{"compound": "TiSnSe4", "space_group": "C2/m", "system": "-1.2% biaxial strain in the (100) plane", "method": "r²SCAN+D3(BJ)", "remark": "without LO-TO splitting", "highest zone-center phonon [cm-1]": 278}
{"compound": "tetragonal RbMgH2F", "space_group": "P4/mmm", "system": "uniaxial strain ∥ [110]: +1.5%", "method": "DFT-PBEsol", "calculated smallest direct gap [eV]": 3.563}
{"compound": "orthorhombic GaAl3N3P", "space_group": "Amm2", "system": "uniaxial strain ∥ [010]: -1.5%", "method": "DFT-PBEsol", "volume [Å³/atom]": 12.7}
{"compound": "delta-niobium mononitride", "method": "rev-vdW-DF2", "density of states within about 0.4 eV of the Fermi level [states/eV per atom]": 0.460, "highest zone-centre vibration of the computed cell [cm⁻¹]": 442.3}
{"compound": "CaInSiH", "space_group": "P3m1", "system": "on the lattice of CaInGeH", "method": "DFT (LDA)", "lowest optical phonon at the zone centre (negative if imaginary) [cm⁻¹]": 127.8}
{"compound": "TiSb2Rh9", "space_group": "P-3m1", "system": "on the lattice of TiV2Rh9", "method": "PET-OMAD-S (machine-learned potential)", "remark": "without LO-TO splitting", "highest zone-center phonon [cm-1]": 285}
{"compound": "CoPt2", "space_group": "C2/m", "method": "DFT-r2SCAN", "volume [Å³/atom]": 14.1}
{"compound": "rhombohedral ZrNb4", "space_group": "R-3m", "method": "PET-OMAD-S (machine-learned potential)", "elastic constant C44 [GPa]": 24.14, "Poisson's ratio (Hill average)": 0.454, "longitudinal speed of sound in a polycrystal [km/s]": 4.146, "transverse speed of sound in a polycrystal [km/s]": 1.205, "elastic Debye temperature [K]": 155.3}
{"compound": "tetragonal MgPd2Zn", "space_group": "P4/mmm", "method": "SevenNet-0 (machine-learned potential)", "remark": "doubtful: it relaxed to a cell whose proportions differ from the given one's by over 8%", "bulk modulus [GPa]": 119}
{"compound": "Sn2Ge3S2Se3", "space_group": "R3m", "system": "at 0.5 GPa", "method": "PET-MAD-S 1.6 (machine-learned potential)", "lowest optical phonon at the zone centre (negative if imaginary) [cm⁻¹]": 36.72}
{"compound": "hexagonal chromium diarsenide", "space_group": "P63/mmc", "method": "PET-OMat-S (machine-learned potential)", "remark": "without LO-TO splitting", "highest zone-center phonon [cm-1]": 360}
{"compound": "GeGaSbSe", "space_group": "P3m1", "method": "SevenNet-0+D3(BJ) (machine-learned potential)", "lowest optical phonon at the zone centre (negative if imaginary) [cm⁻¹]": 39.05}
{"compound": "Ba2Zn2SiSn", "space_group": "P-6m2", "method": "LAK", "density of states within about 0.2 eV of the Fermi level [states/eV per atom]": 0.221}
{"compound": "TaFe3Ni2", "space_group": "Fmm2", "method": "SevenNet-l3i5 (machine-learned potential)", "remark": "doubtful: it relaxed to a cell whose proportions differ from the given one's by over 8%", "bulk modulus [GPa]": 211}
{"compound": "orthorhombic tungsten diphosphide", "space_group": "Cmc21", "system": "ε_biax = +2% in the (001) plane, all other strains zero", "method": "r²SCAN+SOC", "density of states within about 0.2 eV of the Fermi level [states/eV per atom]": 0.187, "energy relative to the unstrained cell [meV/atom]": 17.26, "mean in-plane stress, positive in tension [GPa]": 8.889}
{"compound": "Ba2AlSbO6", "space_group": "Fm-3m", "method": "PET-OMAD-S (machine-learned potential)", "shear modulus (Hill average) [GPa]": 96.87, "Young's modulus (Hill average) [GPa]": 240.6, "elastic constant C11 [GPa]": 240.3, "elastic constant C12 [GPa]": 113.0, "elastic constant C44 [GPa]": 128.4, "Poisson's ratio (Hill average)": 0.242}